Relaxed structures from a DFT study of Sn on In's site next to interstitial O in InGaZnO4 (P2/m)

They can include metastable forms and reference structures, such as a clean host or a free molecule. Learned potentials proposed many of the starting structures, and made any amorphous part.

A periodic cell (Ga24In23O97SnZn24, charge -1), relaxed in HSE06:
169
Lattice="-6.6269 -7.6318 8.5523 -6.6422 7.5823 -8.6074 -3.3892 -9.5682 -8.6349" pbc="T T T"
O -9.964 -1.958 -14.94
Ga -8.367 -2.946 -14.724
O -13.337 -5.788 -12.827
O -6.714 -5.774 -12.795
O -8.365 -2.925 -12.783
O -10.01 -0.082 -12.781
O -10.012 -5.775 -12.657
O -11.653 -2.925 -12.666
O -8.32 2.798 -12.654
In -6.694 -1.975 -11.663
In -8.353 0.895 -11.673
In -11.677 -4.835 -11.639
In -8.36 -4.827 -11.648
In -10.019 -1.968 -11.626
O -11.728 -6.763 -10.685
O -6.702 -3.875 -10.656
O -8.331 -1.004 -10.7
O -8.343 -6.725 -10.567
O -9.997 -3.864 -10.558
Zn -10.032 -9.541 -8.678
Zn -11.732 -6.771 -8.673
Zn -5.021 -6.718 -8.716
Zn -13.285 -3.915 -8.674
Zn -6.703 -3.875 -8.655
Zn -8.319 -0.972 -8.698
O -13.495 -7.791 -8.572
O -6.667 -7.763 -8.613
Ga -8.306 -6.761 -8.592
Ga -10.006 -3.81 -8.586
O -10.046 -1.884 -8.605
Ga -5.037 -0.994 -8.558
Ga -6.661 1.843 -8.572
Ga -8.32 4.694 -8.593
O -9.961 -7.614 -8.375
O -8.403 -4.852 -8.42
O -11.577 -4.813 -8.367
O -6.71 3.718 -8.449
O -4.98 -4.79 -8.286
O -6.633 -1.921 -8.296
O -8.271 0.958 -8.304
O -8.163 -6.926 -6.648
O -11.852 -6.847 -6.601
O -10.074 -3.602 -6.643
O -13.411 -9.666 -6.479
O -6.698 -9.644 -6.48
O -15.058 -6.779 -6.471
O -11.701 -0.986 -6.486
O -9.945 -9.461 -6.36
O -13.174 -3.881 -6.366
O -3.386 -3.88 -6.439
O -5.049 -1.024 -6.43
O -6.688 1.856 -6.431
O -8.324 4.68 -6.445
O -4.935 -6.674 -6.325
O -6.627 -3.828 -6.334
O -8.231 -0.916 -6.336
O -9.902 1.911 -6.336
O -4.935 4.749 -6.305
Ga -8.353 -10.463 -6.168
Ga -10.004 -7.486 -6.204
Ga -11.487 -4.92 -6.204
Zn -11.644 -10.477 -6.097
Zn -13.414 -7.752 -6.097
Zn -6.577 -7.731 -6.053
Ga -3.357 -7.661 -6.122
Zn -8.407 -4.856 -6.11
Ga -5.007 -4.792 -6.131
Ga -6.657 -1.951 -6.12
Zn -3.33 -1.943 -6.051
Zn -9.971 -1.819 -6.062
Ga -8.288 0.95 -6.106
Zn -5.018 -10.547 -6.039
Zn -4.983 0.923 -6.023
Zn -6.635 3.773 -5.991
O -9.989 -5.767 -5.503
O -8.352 -10.514 -4.216
O -5.003 -4.793 -4.185
O -13.29 -1.975 -4.232
O -6.653 -1.928 -4.182
O -8.304 0.924 -4.175
O -9.993 -13.36 -4.143
O -11.652 -10.524 -4.096
O -10.138 -7.784 -4.091
O -13.231 -7.646 -4.087
O -6.674 -7.65 -4.084
O -11.812 -4.891 -4.102
O -9.951 -1.94 -4.093
O -3.321 -1.931 -4.074
O -11.592 0.918 -4.1
O -8.216 -4.738 -4.01
O -4.971 0.949 -4.046
In -8.365 -6.704 -3.168
In -9.988 -3.883 -3.179
In -11.674 -12.448 -3.136
In -8.349 -12.425 -3.124
In -6.694 -9.564 -3.071
Sn -11.652 -6.729 -3.129
In -5.033 -6.69 -3.072
In -13.324 -3.862 -3.063
In -3.352 -3.839 -3.073
In -11.628 -1.011 -3.102
In -8.308 -0.995 -3.061
In -4.994 -0.975 -3.068
In -9.964 1.864 -3.057
In -10.003 -9.609 -3.043
In -6.647 -3.827 -3.014
In -6.64 1.881 -3.005
In -3.32 1.882 -3.013
O -11.667 -14.352 -2.158
O -6.727 -11.481 -2.074
O -8.356 -8.603 -2.086
O -10.086 -5.816 -2.125
O -3.372 -5.751 -2.059
O -11.63 -2.93 -2.112
O -8.388 -14.318 -2.027
O -10.007 -11.493 -1.974
O -5.06 -8.573 -1.978
O -11.689 -8.534 -1.965
O -13.231 -5.863 -1.978
O -5.004 -2.89 -2.049
O -9.971 -0.07 -1.987
O -3.318 -0.069 -1.973
O -6.665 -0.049 -2.049
O -6.677 -5.761 -1.944
O -8.339 -2.88 -1.94
O -1.687 -2.885 -1.938
Ga -8.394 -14.353 -0.082
Zn -8.318 -8.616 -0.105
Zn -9.975 -5.757 -0.105
Zn -3.343 -5.721 -0.074
Zn -11.618 -2.925 -0.13
Zn -4.992 -2.854 -0.058
Ga -10.005 -11.502 -0.021
Ga -5.033 -8.574 -0.027
Ga -6.684 -5.738 -0.02
Ga -8.333 -2.874 -0.012
Ga -10.001 -0.072 -0.041
Ga -3.308 -0.048 -0.017
O -10.054 -9.609 0.136
O -9.97 -15.285 0.243
O -8.394 -12.478 0.162
O -11.675 -6.745 0.205
O -5.068 -6.691 0.187
O -6.717 -3.852 0.187
O -8.367 -0.992 0.192
O -1.702 -1.019 0.184
O -6.614 -9.537 0.281
O -8.28 -6.672 0.287
O -9.916 -3.832 0.29
O -3.288 -3.786 0.318
O -11.588 -1.003 0.271
O -4.932 -0.92 0.308
O -6.706 -5.741 2.142
O -8.352 -2.873 2.145
O -8.237 -8.584 2.231
O -9.896 -5.712 2.25
O -4.913 -2.8 2.266
Ga -6.608 -9.581 2.425
Ga -8.289 -6.696 2.437
Zn -8.264 -12.424 2.506
Zn -4.994 -6.646 2.523
Ga -9.932 -3.829 2.457
Zn -6.639 -3.794 2.513
Ga -3.305 -3.786 2.48
O -8.304 -6.697 4.375
In -8.298 -8.605 5.472
In -6.631 -5.728 5.476
O -6.659 -7.651 6.487
Zn -6.632 -7.644 8.476

A periodic cell (Ga24In23O97SnZn24, net moment 1 μB), relaxed in HSE06:
169
Lattice="-6.6269 -7.6318 8.5523 -6.6422 7.5823 -8.6074 -3.3892 -9.5682 -8.6349" pbc="T T T"
O -9.99 -1.92 -14.883
Ga -8.351 -2.916 -14.731
O -13.339 -5.769 -12.843
O -6.688 -5.794 -12.767
O -8.361 -2.92 -12.787
O -10.027 -0.058 -12.763
O -9.978 -5.77 -12.702
O -11.654 -2.893 -12.687
O -8.338 2.801 -12.667
In -11.644 -4.784 -11.716
In -8.351 -4.829 -11.681
In -10.002 -1.963 -11.672
In -6.686 -1.969 -11.684
In -8.348 0.877 -11.66
O -11.624 -6.606 -10.706
O -6.708 -3.882 -10.672
O -8.358 -1.029 -10.661
O -8.352 -6.729 -10.554
O -9.992 -3.85 -10.558
Zn -11.72 -6.769 -8.739
Zn -5.057 -6.719 -8.669
Zn -6.701 -3.86 -8.69
Zn -8.336 -1.006 -8.678
Ga -13.334 -9.631 -8.616
Ga -6.729 -9.593 -8.618
Ga -8.391 -6.74 -8.615
Ga -10.03 -3.887 -8.621
Ga -5.036 -1.002 -8.603
Ga -6.672 1.859 -8.581
Ga -8.315 4.707 -8.596
O -6.773 -7.713 -8.418
O -8.417 -4.854 -8.412
O -10.063 -1.999 -8.412
O -6.7 3.748 -8.408
O -13.45 -7.711 -8.311
O -9.993 -7.662 -8.32
O -11.63 -4.808 -8.299
O -4.993 -4.778 -8.293
O -6.628 -1.925 -8.293
O -8.284 0.938 -8.284
O -6.74 -9.604 -6.461
O -8.401 -6.749 -6.464
O -10.045 -3.889 -6.455
O -11.686 -1.031 -6.458
O -6.687 1.848 -6.463
O -13.354 -9.639 -6.444
O -15.082 -6.757 -6.449
O -3.416 -3.863 -6.44
O -8.271 -0.966 -6.355
O -5.061 -1.011 -6.419
O -8.336 4.701 -6.44
O -9.942 -9.548 -6.339
O -11.604 -6.696 -6.34
O -4.983 -6.671 -6.341
O -13.261 -3.839 -6.334
O -6.623 -3.815 -6.33
O -9.918 1.893 -6.303
O -4.901 4.747 -6.263
Ga -8.343 -10.523 -6.167
Ga -10.003 -7.672 -6.166
Ga -11.641 -4.823 -6.166
Zn -11.654 -10.573 -6.109
Zn -5.037 -10.514 -6.066
Zn -13.343 -7.688 -6.114
Zn -6.699 -7.668 -6.071
Ga -3.383 -7.641 -6.09
Zn -8.34 -4.812 -6.078
Ga -5.014 -4.788 -6.14
Zn -9.975 -1.957 -6.095
Ga -6.661 -1.933 -6.122
Zn -3.353 -1.927 -6.059
Ga -8.285 0.92 -6.143
Zn -4.985 0.929 -6.041
Zn -6.621 3.781 -6.043
O -8.346 -10.532 -4.216
O -9.998 -7.674 -4.213
O -11.648 -4.824 -4.216
O -5.019 -4.798 -4.196
O -13.242 -1.938 -4.22
O -6.694 -1.931 -4.185
O -8.268 0.918 -4.223
O -9.964 -13.418 -4.089
O -11.631 -10.551 -4.109
O -13.302 -7.674 -4.114
O -6.666 -7.643 -4.085
O -8.321 -4.789 -4.09
O -10.029 -1.911 -4.094
O -3.307 -1.927 -4.068
O -4.94 0.955 -4.065
O -11.515 0.772 -3.989
In -11.656 -12.46 -3.107
In -8.346 -12.425 -3.09
In -10.001 -9.582 -3.114
In -6.693 -9.557 -3.09
In -11.65 -6.735 -3.11
In -8.342 -6.709 -3.095
In -5.028 -6.697 -3.062
In -13.336 -3.938 -3.117
In -9.979 -3.861 -3.073
In -6.666 -3.839 -3.094
In -3.361 -3.844 -3.059
Sn -11.686 -1.106 -3.124
In -4.979 -0.986 -3.097
In -9.883 1.951 -3.121
In -8.319 -0.958 -2.976
In -1.696 -0.977 -3.03
In -6.629 1.877 -3.036
In -3.314 1.884 -3.026
O -11.672 -14.385 -2.105
O -6.711 -11.469 -2.093
O -8.365 -8.626 -2.09
O -10.011 -5.774 -2.086
O -3.377 -5.752 -2.058
O -11.749 -2.968 -2.139
O -5.017 -2.905 -2.072
O -6.551 -0.06 -2.069
O -8.323 -14.359 -1.99
O -9.999 -11.487 -1.979
O -11.65 -8.637 -1.991
O -5.029 -8.604 -1.95
O -13.311 -5.803 -1.977
O -6.673 -5.75 -1.964
O -8.288 -2.918 -1.968
O -1.682 -2.878 -1.943
O -3.306 -0.022 -1.929
O -10.31 -0.947 -1.688
O -9.069 0.65 -1.693
Zn -6.683 -11.482 -0.118
Zn -8.336 -8.608 -0.113
Zn -9.97 -5.757 -0.095
Zn -3.344 -5.733 -0.081
Zn -11.61 -2.852 -0.118
Zn -4.997 -2.879 -0.086
Zn -13.269 -0.061 -0.068
Zn -6.651 -0.031 -0.096
Ga -8.384 -14.345 -0.024
Ga -10.02 -11.487 -0.039
Ga -5.024 -8.606 -0.022
Ga -6.664 -5.76 -0.028
Ga -8.319 -2.918 -0.012
O -9.976 -15.277 0.225
O -8.407 -12.462 0.16
O -10.049 -9.601 0.169
O -11.686 -6.756 0.159
O -5.058 -6.726 0.186
O -6.704 -3.892 0.2
O -1.72 -0.993 0.196
O -6.627 -9.535 0.297
O -8.254 -6.676 0.304
O -9.931 -3.816 0.259
O -3.278 -3.797 0.318
O -8.314 -1.066 0.281
O -4.932 -0.95 0.325
O -11.621 -0.961 0.456
O -6.658 -5.791 2.199
O -8.332 -2.963 2.179
O -8.251 -8.574 2.266
O -9.878 -5.726 2.251
O -4.918 -2.839 2.271
Ga -6.641 -9.544 2.395
Zn -8.341 -12.414 2.503
Ga -8.269 -6.693 2.469
Ga -9.934 -3.849 2.481
Ga -3.301 -3.798 2.45
Zn -4.962 -6.696 2.562
Zn -6.621 -3.846 2.552
O -8.256 -6.711 4.422
In -6.602 -5.749 5.561
O -6.594 -7.735 6.506

A periodic cell (Ga24In23O97SnZn24, charge +1), relaxed in HSE06:
169
Lattice="-6.6269 -7.6318 8.5523 -6.6422 7.5823 -8.6074 -3.3892 -9.5682 -8.6349" pbc="T T T"
O -9.941 -1.937 -14.952
O -13.274 -5.827 -12.884
O -6.749 -5.81 -12.833
O -8.329 -2.92 -12.806
O -9.976 -0.075 -12.758
O -9.998 -5.784 -12.717
O -11.626 -2.906 -12.71
O -8.303 2.803 -12.633
In -11.642 -4.834 -11.715
In -8.379 -4.833 -11.701
In -9.985 -1.972 -11.674
In -6.67 -1.971 -11.651
In -8.327 0.886 -11.639
O -11.698 -6.755 -10.716
O -6.733 -3.895 -10.715
O -8.333 -1.038 -10.657
O -8.372 -6.731 -10.578
O -10.006 -3.875 -10.573
Ga -13.357 -9.602 -8.656
Zn -11.697 -6.722 -8.736
Zn -5.056 -6.724 -8.7
Zn -6.694 -3.883 -8.716
Zn -8.321 -1.028 -8.668
Ga -6.707 -9.585 -8.618
Ga -8.366 -6.722 -8.642
Ga -10.037 -3.88 -8.625
Ga -4.997 -1.043 -8.59
Ga -6.668 1.834 -8.586
Ga -8.312 4.71 -8.59
O -13.407 -7.722 -8.461
O -6.77 -7.704 -8.431
O -8.418 -4.846 -8.428
O -10.058 -2.001 -8.421
O -6.596 -1.954 -8.355
O -6.704 3.72 -8.4
O -9.976 -7.638 -8.326
O -11.649 -4.79 -8.339
O -8.27 0.916 -8.297
O -5.108 -4.859 -8.076
O -13.359 -9.619 -6.473
O -6.718 -9.593 -6.497
O -15.02 -6.785 -6.459
O -8.386 -6.739 -6.457
O -10.058 -3.894 -6.47
O -11.703 -1.049 -6.472
O -6.684 1.827 -6.452
O -8.327 4.703 -6.464
O -9.964 -9.533 -6.383
O -11.612 -6.685 -6.364
O -8.254 -0.978 -6.358
O -5.066 -1.026 -6.425
O -9.906 1.876 -6.363
O -3.437 -3.9 -6.323
O -13.263 -3.838 -6.348
O -4.922 4.773 -6.329
Ga -14.962 -10.545 -6.196
Ga -8.332 -10.498 -6.242
Ga -9.997 -7.647 -6.248
O -4.965 -6.73 -6.232
Ga -11.657 -4.805 -6.167
O -6.66 -3.796 -6.244
Ga -8.291 0.908 -6.151
Zn -11.664 -10.54 -6.133
Zn -5.014 -10.512 -6.085
Zn -13.318 -7.687 -6.079
Zn -6.691 -7.674 -6.051
Ga -3.343 -7.65 -6.095
Zn -8.356 -4.801 -6.071
Ga -5.082 -4.843 -6.061
Zn -9.985 -1.958 -6.079
Ga -6.655 -1.939 -6.091
Zn -6.631 3.771 -6.068
Zn -3.35 -1.914 -6.001
Zn -4.99 0.906 -6.038
O -8.349 -10.388 -4.296
O -10.001 -7.687 -4.255
O -11.648 -4.817 -4.216
O -13.292 -1.962 -4.204
O -6.659 -1.921 -4.158
O -8.302 0.906 -4.208
O -10 -13.346 -4.104
O -11.516 -10.505 -4.086
O -13.256 -7.694 -4.081
O -6.661 -7.635 -4.056
O -8.315 -4.78 -4.075
O -5.027 -4.804 -4.143
O -9.954 -1.929 -4.092
O -11.602 0.93 -4.089
O -4.969 0.924 -4.057
O -3.313 -1.917 -4.032
In -8.247 -12.462 -3.29
Sn -9.946 -9.462 -3.258
In -11.754 -12.515 -3.218
In -6.646 -9.55 -3.086
In -11.653 -6.694 -3.087
In -8.297 -6.656 -3.064
In -4.998 -6.702 -3.052
In -13.294 -3.863 -3.086
In -9.986 -3.843 -3.093
In -6.665 -3.832 -3.067
In -11.628 -0.995 -3.091
In -8.313 -0.986 -3.072
In -9.945 1.853 -3.081
In -6.642 1.87 -3.076
In -3.338 -3.837 -3.042
In -4.993 -0.981 -3.043
In -1.667 -0.963 -3.029
In -3.338 1.858 -3.044
O -6.68 -11.488 -2.16
O -11.724 -14.391 -2.135
O -9.45 -11.113 -2.15
O -8.418 -8.6 -2.146
O -10.004 -5.774 -2.099
O -11.647 -2.914 -2.087
O -5.018 -2.897 -2.056
O -6.671 -0.033 -2.058
O -8.335 -14.294 -2.021
O -11.497 -8.679 -2.041
O -5.01 -8.606 -1.953
O -13.288 -5.781 -1.977
O -3.361 -5.75 -2.043
O -8.317 -2.892 -1.954
O -9.956 -0.037 -1.961
O -6.657 -5.732 -1.936
O -1.674 -2.872 -1.919
O -3.331 -0.03 -1.92
O -10.563 -11.75 -1.562
Zn -6.726 -11.472 -0.163
Ga -8.372 -14.323 -0.071
Zn -8.351 -8.648 -0.12
Zn -9.972 -5.782 -0.104
Zn -3.341 -5.749 -0.063
Zn -11.622 -2.901 -0.103
Zn -4.995 -2.887 -0.092
Zn -6.646 -0.017 -0.091
Ga -5.035 -8.618 -0.005
Ga -6.675 -5.762 0.004
Ga -8.321 -2.899 -0.026
O -11.686 -6.797 0.117
O -9.966 -15.236 0.242
O -8.427 -12.456 0.21
O -10.036 -9.647 0.24
O -6.642 -9.544 0.246
O -5.066 -6.734 0.195
O -6.712 -3.866 0.217
O -8.36 -1.02 0.196
O -1.705 -0.988 0.203
Ga -10.087 -11.547 0.278
O -8.268 -6.707 0.267
O -9.908 -3.834 0.291
O -3.289 -3.791 0.325
O -11.554 -0.961 0.289
O -4.935 -0.947 0.322
O -6.701 -5.766 2.144
O -9.906 -5.739 2.219
O -8.35 -2.907 2.186
O -8.254 -8.579 2.255
O -4.904 -2.825 2.335
Ga -9.95 -3.852 2.405
Ga -3.282 -3.817 2.413
Ga -6.653 -9.55 2.462
Ga -8.291 -6.702 2.454
Zn -4.988 -6.69 2.532
Zn -6.635 -3.827 2.517
Zn -8.303 -12.445 2.554
O -8.297 -6.694 4.391
In -6.629 -5.721 5.536
O -6.648 -7.638 6.521
Zn -6.619 -7.614 8.512

A periodic cell (Ga24In23O97SnZn24, charge -1), relaxed in HSE06:
169
Lattice="-6.6269 -7.6318 8.5523 -6.6422 7.5823 -8.6074 -3.3892 -9.5682 -8.6349" pbc="T T T"
O -9.951 -1.936 -14.955
O -13.373 -5.844 -12.838
O -6.728 -5.806 -12.772
O -8.365 -2.93 -12.821
O -10.042 -0.085 -12.766
O -9.963 -5.794 -12.72
O -11.653 -2.888 -12.73
O -8.319 2.824 -12.639
In -11.675 -4.794 -11.813
In -8.367 -4.831 -11.686
In -10.003 -1.979 -11.68
In -8.346 0.88 -11.673
O -11.674 -6.548 -10.769
O -6.714 -3.878 -10.691
O -8.354 -1.039 -10.683
O -10.008 -3.864 -10.582
O -8.362 -6.728 -10.544
O -11.824 -8.732 -9.637
Zn -11.701 -6.885 -8.787
Zn -13.305 -3.939 -8.75
Ga -13.217 -9.538 -8.675
Zn -5.065 -6.712 -8.691
Zn -6.696 -3.845 -8.707
Zn -8.343 -1.012 -8.697
Ga -6.744 -9.597 -8.622
Ga -8.337 -6.709 -8.604
Ga -10.038 -3.913 -8.644
Ga -11.661 -1.053 -8.634
Ga -5.055 -1.007 -8.639
Ga -6.692 1.844 -8.59
Ga -8.321 4.703 -8.583
O -6.752 -7.71 -8.423
O -8.399 -4.832 -8.417
O -10.055 -2.023 -8.425
O -6.699 3.735 -8.397
O -13.566 -7.62 -8.264
O -11.619 -4.852 -8.302
O -4.998 -4.776 -8.308
O -6.636 -1.92 -8.29
O -8.283 0.918 -8.322
O -9.882 -7.596 -8.213
O -6.741 -9.606 -6.48
O -11.682 -1.055 -6.473
O -13.332 -9.603 -6.431
O -15.132 -6.713 -6.387
O -8.344 -6.714 -6.379
O -10.043 -3.895 -6.449
O -3.431 -3.86 -6.435
O -5.07 -1.023 -6.386
O -6.731 1.825 -6.429
O -8.349 4.684 -6.427
O -9.957 -9.544 -6.316
O -11.599 -6.698 -6.285
O -4.99 -6.667 -6.326
O -13.261 -3.852 -6.342
O -6.618 -3.812 -6.332
O -8.277 -0.957 -6.332
O -9.908 1.871 -6.347
O -4.903 4.761 -6.326
Zn -11.657 -10.614 -6.155
Ga -14.929 -10.53 -6.23
Ga -8.362 -10.52 -6.208
Ga -9.97 -7.655 -6.193
Ga -11.639 -4.836 -6.186
Zn -5.026 -10.512 -6.113
Zn -6.684 -7.677 -6.057
Zn -13.367 -7.648 -6.147
Ga -3.395 -7.647 -6.096
Zn -8.332 -4.794 -6.057
Ga -5.017 -4.79 -6.124
Zn -9.972 -1.97 -6.075
Ga -6.67 -1.937 -6.102
Zn -3.357 -1.932 -6.071
Ga -8.312 0.906 -6.064
Zn -5.013 0.916 -6.037
Zn -6.623 3.77 -6.05
O -8.34 -10.547 -4.243
O -9.988 -7.674 -4.216
O -11.654 -4.792 -4.204
O -5.02 -4.803 -4.182
O -6.714 -1.956 -4.177
O -13.236 -1.94 -4.222
O -9.975 -13.416 -4.1
O -11.64 -10.562 -4.138
O -13.314 -7.661 -4.126
O -6.658 -7.658 -4.07
O -8.316 -4.778 -4.066
O -10.028 -1.921 -4.079
O -3.28 -1.946 -4.074
O -11.611 0.825 -4.081
O -8.333 0.893 -4.11
O -4.954 0.97 -4.069
In -13.319 -9.603 -3.181
In -10.002 -9.594 -3.161
In -11.651 -6.734 -3.151
Sn -11.679 -1.045 -3.165
In -4.954 -1.012 -3.16
In -11.67 -12.462 -3.14
In -8.338 -12.45 -3.12
In -6.699 -9.571 -3.101
In -8.345 -6.716 -3.107
In -5.029 -6.708 -3.056
In -13.305 -3.903 -3.08
In -9.986 -3.856 -3.085
In -6.673 -3.834 -3.069
In -3.353 -3.856 -3.041
In -1.688 -0.976 -3.023
In -6.651 1.866 -2.977
In -3.333 1.875 -3.03
In -8.316 -0.925 -2.864
In -9.896 1.816 -2.872
O -11.686 -14.381 -2.13
O -6.716 -11.474 -2.118
O -8.375 -8.643 -2.104
O -10.024 -5.778 -2.1
O -3.373 -5.77 -2.058
O -11.692 -2.857 -2.104
O -5.008 -2.919 -2.072
O -6.47 -0.123 -2.125
O -8.355 -14.367 -1.979
O -10.006 -11.489 -2.006
O -11.658 -8.641 -2.018
O -5.028 -8.627 -1.954
O -13.292 -5.786 -1.983
O -6.681 -5.763 -1.962
O -10.274 -0.229 -2.027
O -8.342 -2.896 -1.943
O -1.666 -2.873 -1.929
O -3.297 -0.029 -1.931
Ga -10.038 -11.475 -0.068
Zn -8.333 -8.639 -0.133
Zn -9.989 -5.809 -0.114
Zn -3.338 -5.74 -0.068
Zn -11.593 -2.861 -0.078
Zn -5.005 -2.856 -0.083
Zn -13.214 -0.059 -0.082
Zn -6.773 0.026 -0.141
Ga -8.452 -14.297 -0.015
Ga -6.667 -5.797 -0.022
Ga -8.325 -3.015 0.02
O -8.43 -12.426 0.149
O -10.012 -15.268 0.243
O -10.07 -9.596 0.163
O -11.713 -6.774 0.172
O -5.054 -6.754 0.175
O -6.693 -3.931 0.18
O -1.707 -0.993 0.208
O -6.625 -9.563 0.284
O -8.271 -6.71 0.284
O -9.945 -3.89 0.273
O -3.284 -3.797 0.303
O -11.49 -0.931 0.333
O -4.97 -0.923 0.322
O -8.349 -1.235 0.366
O -9.902 -5.763 2.25
O -6.68 -5.814 2.152
O -8.337 -3.048 2.239
O -4.923 -2.85 2.249
O -8.248 -8.596 2.253
Ga -6.637 -9.562 2.387
Zn -8.353 -12.386 2.532
Ga -8.286 -6.715 2.458
Zn -4.97 -6.704 2.536
Ga -9.955 -3.887 2.482
Zn -6.608 -3.876 2.549
Ga -3.314 -3.822 2.484
O -8.281 -6.72 4.404
In -6.62 -5.748 5.524
O -6.609 -7.723 6.499
